Simulation summary

crystal, symmetry, system, method, remark, result
"α-quartz SiO2(10-10) with 7.6 vicinal silanols per nm², after adsorbing 4.6 HCl per nm²", -, "removal of one surface atom as H2O(g), 1.31 nm² supercell", r2SCAN+rVV10, not checked against measurements; an upper bound, "removal energy (at the easiest site found, with any ligands taken from the surface) 1.04 eV"
short-circuited RuAl/PbTiO₃/RuAl (001) heterostructure with Ru-terminated RuAl and with PbTiO₃ in the tetragonal P4mm phase, -, "16 cation planes thick, ending in TiO2 below and PbO above, CsCl-type RuAl strained to fit the film, abrupt single-domain model, polarized away from the top interface, planes counted from the interface that the polarization points away from", r2SCAN+rVV10, not checked against measurements; the electrode is strained by up to 8.0%, out-of-plane polar cation-anion offset in cation plane 7 0.41 Å; out-of-plane polar cation-anion offset in cation plane 8 0.31 Å; out-of-plane polar cation-anion offset in cation plane 9 0.41 Å; out-of-plane polar cation-anion offset in cation plane 10 0.31 Å; out-of-plane polar cation-anion offset in cation plane 11 0.41 Å; out-of-plane polar cation-anion offset in cation plane 12 0.30 Å
Si vacancy near the heterointerface of Si₀.₅Ge₀.₅ coherently grown on Si(001), -, "z = 2.1 Å into Si₀.₅Ge₀.₅, with z = 0 at interface 1, site surrounded by 1 Ge and 3 Si nearest neighbours", r²SCAN, one site in one model; shallow levels aren't counted, stable charge with the Fermi level at the VBM of Si0.5Ge0.5 0.00 e; stable charge with the Fermi level at the CBM of Si0.5Ge0.5 -1 e
bare Co(0001), -, "ordered monolayer of the thiol C11H25NS (R-SH → RS* + ½ H2, R = 11-aminoundecyl), 4.76 molecules per nm², 1 per cell", rev-vdW-DF2, not checked against measurements; uncertain by about 0.2 μB, change in the ferromagnetic slab's spin moment on coating -0.7 μB per molecule
Li-Y co-doped wurtzite ZnO with 4.17% Li and 4.17% Y on the cation sites, -, "σ = 0, Zn₄₄Li₂Y₂O₄₈ SQS (one configuration), homogeneous P reversal, wurtzite → h-BN-like → inverted wurtzite", LDA, not checked against measurements, "switching barrier 99.8 meV per formula unit; energy of the reversed state relative to the start, with the dopants left in place -0.4 meV per formula unit; spontaneous polarization (half the charge switched along c) 84.5 μC/cm²"
RuAl, "Pm-3m, #221", "substitutional-interstitial Ti-C pair (Ti on the Al site), CsCl-type structure, 108-site supercell, separation 3.39 Å, 2 shared host neighbours, C with 2 Al and 4 Ru neighbours", r²SCAN, not checked against measurements, binding energy (positive if they attract) -0.007 eV
"monolayer MoS2, with one top S in 16 missing", -, "etch step SF4(g) → F (on 3 Mo) + SF3 (near the surface, with no covalent bond to it) (SF4 breaking its S-F bond), 1.40 nm² cell", transition-state theory on rev-vdW-DF2//r2SCAN+rVV10, not checked against measurements; the path was followed in a higher electronic state, "log10 of the rate of crossing the barrier in s⁻¹ (from the gas at 1 Torr, per free site, 25 °C) -4.2; log10 of the rate of crossing the barrier in s⁻¹ (from the gas at 1 Torr, per free site, 250 °C) -1.5; log10 of the rate of crossing the barrier in s⁻¹ (from the gas at 1 Torr, per free site, 600 °C) 0.1; log10 of the rate constant of crossing the barrier in s⁻¹ (from the adsorbed state, 25 °C) 2.4; log10 of the rate constant of crossing the barrier in s⁻¹ (from the adsorbed state, 250 °C) 6.7; log10 of the rate constant of crossing the barrier in s⁻¹ (from the adsorbed state, 600 °C) 9.0"
gaseous VOCl, -, name: chlorooxovanadium, binary-encounter-Bethe (BEB) theory on G0W0 levels//ωB97X-D3(BJ), not checked against measurements, total electron-impact ionization cross section at 70 eV 8.90 Å²; total electron-impact ionization cross section at 100 eV 8.82 Å²; total electron-impact ionization cross section at 200 eV 7.28 Å²; total electron-impact ionization cross section at 500 eV 4.44 Å²; total electron-impact ionization cross section at 1000 eV 2.74 Å²
rutile TiO2, P42/mnm, "Cu on Ti's site, net spin 2 μB at charge -1 and 1 μB at charge -2", DD-r2SCAN, "depends on the cell's size; the host also self-traps holes; such barriers missed their lab check, and real ones can be far lower", classical capture barrier from the configuration-coordinate curves (hole capture at charge -2) 0.04 eV; Marcus capture barrier (hole capture at charge -2) 0.03 eV
In-site-doped InP (F-43m) with 6.1×10²⁰ Zr atoms per cm³ (3.12% of that sublattice), -, "periodic array of neutral dopants, undoped r2SCAN+rVV10 lattice, site symmetry -42m, no SOC", TASK on r2SCAN geometries, "not checked against measurements; another form is close in energy, and other methods may prefer it", magnetic moment per dopant 1 μB; magnetic moment on Zr 0.58 μB; magnetic moment on Zr's neighbors -0.09 μB
RP-type layered perovskite Ba₄Ti₃O₁₀, -, "(001) film, +2% biaxial strain, Fmm2, axes of the ideal Ruddlesden-Popper cell with a ≤ b", LDA, not checked against measurements, lattice constant a 4.029 Å; lattice constant b 4.029 Å; lattice constant c 28.401 Å; volume per formula unit 230.55 Å³; mean bond angle at the anions that join octahedra 173.2 degrees
HfZrO₄, "Pc, #7", "Sr–Ta complex (SrHf–TaHf), polar orthorhombic phase, Hf and Zr in alternate (001) planes, charge 0, spin 1/2, about C1 symmetry, nucleus: O with 2 Hf at 2.03 to 2.14 Å and 1 Zr at 2.16 Å, 4.56 Å from the atom with the most spin", r2SCAN on HSE06 geometries, this charge is never the stable one; in a test radical the isotropic part was over 25% off the all-electron value, isotropic ¹⁷O hyperfine coupling a -4.53 MHz; axial ¹⁷O hyperfine coupling b (A∥ = a + 2b) -4.36 MHz
"fluorinated monoclinic ZrO2(001), with 7.5 bridging F per nm²", -, "etch step *ZrF2 + *O + HF(g) + H2O(g) → *ZrF2-F + *O-H + H2O(g) (HF splitting its H-F bond over ZrF2 and O, with H2O as the proton's relay), cell area 1.07 nm²", r2SCAN+rVV10, -, zero-point correction to the co-adsorption energy of both molecules before reaction 0.18 eV; zero-point correction to the reaction energy (from the separated reactants to the separated products) 0.10 eV
"W(NtBu)2(NMe2)2 adsorbed on Si0.5Ge0.5(100), with OH on each dimer's Si and H on its Ge, on alternate sides of the row", -, associative (non-dissociative) adsorption at 0.41 nm⁻², r2SCAN+rVV10, not checked against measurements; one random arrangement of the alloy, adsorption energy (negative if bound) -0.97 eV
"aqueous Si(SiH₃)₃–Cl + H2O reaction (Si–Cl cleavage, cluster model of Si following a halogen etch)", -, "2 additional explicit water molecules, pure water, associative mechanism", ωB97M-V/C-PCM//B3LYP-D4, this method missed its lab check, "Gibbs energy barrier at 25 °C (largest rise from the reactants or any minimum reached first) 32.8 kJ/mol; log10 of the Eyring rate per bond in s⁻¹ (25 °C, in pure water) 7.0"
N on Si's site with added H near the interface of SiO2 on Si(001) (model 3), -, 0.8 Å into the amorphous SiO2 from interface 1, HSE06, one site in one model; the passivant doesn't stay bonded at the defect; its depth differs with its charge, net spin moment (charge state +2) 0.00 μB
"initially bare Cu(100), after adsorbing 7.9 S per nm²", -, 1.01 nm² cell, rev-vdW-DF2//r2SCAN+rVV10, r2SCAN+rVV10 missed its lab check on level shifts, work function 5.81 eV; change in work function from the unmodified surface 1.05 eV
amorphous InGaZnO₄ generated with a cooling rate of 3 K/ps, -, "In atom (bonded to 5 O; 3.04 Å from the defect) at interstitial H (charge +1; as a hydroxyl; nearest metals Ga at 2.3 Å, Ga at 2.6 Å, In at 2.8 Å, Zn at 2.9 Å and In at 3.0 Å)", LAK on r2SCAN geometries, "such values missed their lab check, which had only other elements; a learned potential made the glass; includes a lasting rearrangement of the glass", quadrupole coupling C_Q of ¹¹⁵In 142 MHz
Ta₂C, "P-3m1, #164", "Y dissolved, rich limits from the elemental reference phases or the onset of spontaneous vacancy formation, neglecting secondary compound phases", optB86b-vdW on r2SCAN geometries, the same calculation in r2SCAN missed its lab check, "equilibrium activation energy of diffusion by Ta vacancies, from its most stable site (Ta-rich) 8.38 eV; equilibrium activation energy of diffusion by Ta vacancies, from its most stable site (C-rich) 7.38 eV"
NiSi, "Pnma, #62", "As atom occupying a Si lattice site (AsSi), isostructural with MnP, 96 atomic sites per supercell", r²SCAN, -, Bader charge of As -0.12 e; shortest As-Ni distance 2.29 Å; coordination number of As 6; relaxation volume 3.9 Å³; lowest principal value of the elastic dipole tensor 3.9 eV; middle principal value of the elastic dipole tensor 4.6 eV
substitutional Cl at the O site in a-InGaZnO with In:Ga:Zn = 1:1:2, -, "charge +1, as a chloride ion, with Cl bonded to Zn at 2.32 Å, In at 2.53 Å, Zn at 2.72 Å", r²SCAN, a learned potential made the glass, "highest harmonic wavenumber of the defect's atoms, with the host held 249 cm-1; Bader charge of that Cl -0.63 e"
Si₂CN₄, "Aea2, #41", vanadium atom occupying a C lattice site, r²SCAN, this charge state isn't settled, "distance from the V atom to its nearest neighbour, N (charge -1) 1.69 Å; displacement of the V atom from the lattice site (charge -1) 1.22 Å"
amorphous In-Ga-O with In:Ga = 1:5, -, "16 O atoms (those within 4 Å of the defect) at an O vacancy holding one H (charge -1; as H on metal; the missing O was bonded to 1 In and 2 Ga; nearest metals Ga at 1.3 Å, Ga at 1.8 Å, In at 2.4 Å, Ga at 3.1 Å and Ga at 3.6 Å)", r²SCAN, "not checked against measurements; a learned potential made the glass; the structure isn't a minimum in HSE06; it may ionize in a larger cell; metals trap two of the electrons, and in HSE06 such forms are almost never as stable as charge +1; without the cell's charged background, about 0.2 eV higher per unit of positive charge", mean initial-state O 1s binding-energy shift (relative to the same atoms without the defect) -0.18 eV
gaseous GeH2(GeH3), -, name: (germyl)dihydridogermanium, binary-encounter-Bethe (BEB) theory on G0W0 levels//ωB97X-D3(BJ), not checked against measurements, total electron-impact ionization cross section at 70 eV 9.69 Å²; total electron-impact ionization cross section at 100 eV 8.80 Å²; total electron-impact ionization cross section at 200 eV 6.32 Å²; total electron-impact ionization cross section at 500 eV 3.43 Å²; total electron-impact ionization cross section at 1000 eV 2.01 Å²